First-principles data

LaSO (Cmce), under biaxial strain of -1.2% in the (010) plane | PET-OMAD-S (machine-learned potential) | energy difference ΔE with respect to the unstrained lattice 2.263 meV per atom | mean in-plane stress σ∥ (positive = tensile) -1.466 GPa
Al3PtNi2 (P3m1), under biaxial strain of -1% in the (10-10) plane | HLE17 | mean density of states in a window of roughly ±0.2 eV centred on EF 0.426 states/eV per atom
CoRb3H6 (Fm-3m) | SevenNet-l3i5 (machine-learned potential) | bulk modulus 30 GPa
In4Ag5Ni (C2/m), under biaxial strain of -1.2% in the (001) plane | DFT (PBEsol) | volume 19.7 A^3/atom
B2PN (Pm) | DFT (LDA) (remark: doubtful: it includes the strain energy of another functional's geometry) | relative energy E_rel (reference: Amm2 ordering) 9.837 meV per atom
MoH3F3 (R3m), at 8 gigapascals | r2SCAN+D3(BJ) | hole conductivity effective mass (directional harmonic mean) 1.560 m₀
CoNi2Ag3Pt6 (Pm) | DFT (PBEsol) | average first-shell bond length around the Pt site 2.774 Å
Zn2Cd2SSe2Te (Amm2) | B1WC | calculated electronic band gap 1.27 eV
NbZr2Hf2S10 (P3m1), under biaxial strain of +0.5% in the (0001) plane | r2SCAN+D3(BJ) | strain component in the direction normal to (0001) -0.214 %
MoWSb3 (Cm) | PET-OMat-S (machine-learned potential) | volume 21.6 A^3/atom
Al2Sc2B3N7 (Imm2), constrained to the Ga2Al2B3N7 lattice | DFT (r2SCAN) | average nearest-neighbor distance 1.732 Å | mean Sc-site bond distance (CN = 4) 1.985 Å
Pd8Mo (I4/mmm), under biaxial strain of +0.75% in the (001) plane | DFT (r2SCAN) | strain component in the direction normal to (001) -0.997 %
Pb6Si3C (R3m) | TPSS (remark: doubtful: it includes the strain energy of another functional's geometry) | E_f 0.79 eV/atom
SnSr2H8 (C2/m) | MS2 | calculated electronic band gap 2.71 eV
La2CCl2 (P-3m1) | r2SCAN+D3(BJ) | volume 25.9 A^3/atom
Ni3Ag3Sn2 (P4mm) | LAK | mean density of states in a window of roughly ±0.2 eV centred on EF 0.534 states/eV per atom
Sr2MgO2I2 (C2/m), +1% biaxial strain in the (001) plane | PET-OMat-S (machine-learned potential) | volume 25.9 A^3/atom
Al2InLuO6 (P4/mmm), constrained to the LuBiAl2O6 lattice | hybrid DFT (HSE06) | calculated electronic band gap 0.76 eV
Hg2Ba2AsSbF2 (P4mm) | PET-MAD-S 1.6 (machine-learned potential) (remark: doubtful: the cell is unstable against strain in DFT) | modulus of rigidity (Hill average) 16.46 GPa | aggregate Young's modulus Y (VRH) 43.32 GPa | elastic stiffness constant C11 76.49 GPa | elastic stiffness constant C12 20.61 GPa | elastic stiffness constant C13 32.86 GPa | elastic stiffness constant C33 40.41 GPa
B5P2Bi2Sb (R3m), under biaxial strain of -1.2% in the (11-20) plane | hybrid DFT (HSE06) | calculated minimum direct band gap 0.992 eV
PbH3Br (Cmc2_1) | PBEsol+D3(BJ) | lowest optical-branch frequency at the BZ center (negative for an imaginary mode) 20.20 1/cm
HfTe3Se (Ama2) | hybrid DFT (HSE06) | volume 30.0 A^3/atom
PdCo3Mn4 (P4/mmm) | DFT (PBEsol) | mean density of states in a window of roughly ±0.2 eV centred on EF 0.781 states/eV per atom | spin polarisation of the electronic states near the Fermi level 70.37 % | max. atomic spin moment ms 3.382 μB | spin-orbit-induced magnetic anisotropy energy (positive for an easy axis) 0.029 meV per atom | MAE density (easy axis if positive) 0.385 MJ/m³ | orbital magnetic moment of the most magnetic element 0.011 μB
BAlAs2 (P3m1) | hybrid DFT (HSE06) | density ρ 4.316 g/cm3 | average nearest-neighbor distance 2.209 Å | cell parameter a 3.663 Å | lattice constant c 18.64 Å | mean B-site bond distance (CN = 4) 2.185 Å
MoPO5 (C2/c), at 6 gigapascals | hybrid DFT (HSE06) | magnetic moment per atom 0.14 μ_B/atom
ZnGaAsS (R3m), -1.6% biaxial strain in the (0001) plane | hybrid DFT (HSE06) | calculated minimum direct band gap 1.835 eV | energy difference ΔE with respect to the unstrained lattice 5.761 meV per atom | mean in-plane stress σ∥ (positive = tensile) -2.740 GPa
Al3Au3Zr2Sc (Amm2) | DFT (r2SCAN) | density ρ 8.972 g/cm3 | average nearest-neighbor distance 2.704 Å | cell parameter a 4.117 Å | cell length b 11.78 Å | lattice constant c 6.865 Å | mean Au-site bond distance (CN = 9) 2.783 Å
Al3B4N6As (R3m), under biaxial strain of +0.8% in the (0001) plane | DFT (r2SCAN) | reflectivity at 589 nm 12.06 % | refractive index at 589 nm 2.061 | extinction coefficient κ (λ = 589 nm) 0.064 | refractive index at 193 nm 2.911 | extinction coefficient κ (λ = 193 nm) 0.911
Pb5GeO8 (P-1), under biaxial strain of +2% in the (001) plane | DD-r2SCANH | calculated electronic band gap 3.50 eV
M-type TaLuO4 (C2/c) | HSE06+BSE (remark: doubtful) | EB of the lowest-lying direct exciton 0.813 eV | EX (lowest bright state) 5.300 eV | RI at 589 nm (incl. excitons) 2.187
ZnCd6 (R-3) | SevenNet-l3i5 (machine-learned potential) (remark: without LO-TO splitting) | highest phonon wavenumber at q = 0 (without LO–TO splitting) 129 1/cm
LuLaSe3 (Pnma) | DFT (PBEsol) | hole conductivity effective mass (directional harmonic mean) 0.361 m₀